CuAuLi8 in I41/a
functional: r²SCAN
atomic volume: 16.0 Å^3/atom

BeHgS2 in R3m
functional: MACE-MPA-0 (machine-learned potential)
atomic volume: 20.2 Å^3/atom

In3Cu2Co2Sb3 in P3m1
functional: GGA-PBEsol
atomic volume: 18.9 Å^3/atom

CaHgSn in P63mc
functional: MACE-MPA-0 (machine-learned potential)
atomic volume: 26.8 Å^3/atom

In4AlBP4As2 in P1
functional: r²SCAN
atomic volume: 22.7 Å^3/atom

BaCu2Sb2 in P4/nmm
functional: r²SCAN
atomic volume: 23.6 Å^3/atom

NbF4 in I4/mmm
functional: r²SCAN+D3(BJ)
atomic volume: 13.1 Å^3/atom

MgSc2Ni in P4/mmm
functional: GGA-PBEsol
atomic volume: 19.0 Å^3/atom

Nb8Pd in Fmmm
functional: PET-OMAD-S (machine-learned potential)
atomic volume: 17.2 Å^3/atom

Fe2Ni5 in C2/c
functional: r²SCAN
atomic volume: 10.9 Å^3/atom

Ba2CuO2IBr in I4mm
functional: GGA-PBEsol
remark: doubtful: it relaxed to a cell whose proportions differ from the given one's by over 8%
atomic volume: 23.0 Å^3/atom

CdSnAsSb in Cm
functional: HSE
atomic volume: 31.7 Å^3/atom

Ir8Rh2Co in C2/m
functional: r²SCAN+rVV10
atomic volume: 13.7 Å^3/atom

Y3LuW4N12 in C2
functional: r²SCAN
atomic volume: 15.0 Å^3/atom

ordered In0.5Ga0.5As in Amm2
functional: PET-MAD-S 1.6 (machine-learned potential)
atomic volume: 21.6 Å^3/atom

Sr3Pd2Ge4 in C2/m
functional: r²SCAN
atomic volume: 24.6 Å^3/atom

V3N5 in Cmcm
functional: r²SCAN
atomic volume: 10.5 Å^3/atom

Pd8AuSn2 in Immm
functional: r²SCAN+rVV10
atomic volume: 16.3 Å^3/atom

RhPt8Al2 in C2/m
functional: PET-OMat-S (machine-learned potential)
atomic volume: 15.1 Å^3/atom

Ta5Cr in C2/m
functional: MACE-MPA-0 (machine-learned potential)
atomic volume: 17.1 Å^3/atom

MgZr4Rh5 in P4/mmm
functional: r²SCAN
atomic volume: 17.2 Å^3/atom

full-Heusler HfPd2Sn
functional: PET-OMat-S (machine-learned potential)
atomic volume: 18.0 Å^3/atom

ScPdIn2 in C2/m
functional: r²SCAN
atomic volume: 20.2 Å^3/atom

Ca4Ir4RuAu3 in P2/m
functional: r²SCAN
atomic volume: 18.8 Å^3/atom